Crystal & Space group & System & Method & Result \\
\hline
CsLi11TaSb3S16 & P21 & - & r²SCAN+rVV10 & V/N 23 Å3/atom \\
TbIr3B2 & P6/mmm & (10-10) surface & DFT-r2SCAN & surface energy 2.3 J m⁻² \\
Li3InO3 & R-3 & interstitial H & the study of a defect in HSE06 (on r²SCAN+rVV10's structures) & interstitial H donor level below the CBM (HSE06) 0.12 eV; defect acceptor charge transition level (CTL) relative to E$_{V}$ from the HSE06 hybrid functional 4.71 eV; deepest defect level from the nearest band edge (HSE06) 0.12 eV \\
SnSiO4 & I41md & (110) surface & DFT-r2SCAN & ionisation energy 7.7 eV \\
hexagonal Hf$_{5}$Si$_{3}$N & P6$_{3}$/mcm, No. 193 & - & DFT-PBEsol & bulk modulus K 175 GPa \\
(As2H4)(H2S)6(As4S4)4 & P1 & - & r²SCAN+rVV10 & magnetic moment per atom 0.0 μ_B/atom \\
Ge2S3 & R-3 & - & optB86b-vdW & enthalpy of formation -0.3 eV per atom \\
MgCdSn2P4 & I-4 & - & HSEsol & magnetic moment per atom 0.0 μ_B/atom \\